PBE predicts that Sn2PO4Cl [Ama2, #40] (+1.6% biaxial strain parallel to (001)) has a hole mass (harmonic mean over directions) of 0.711 m_e.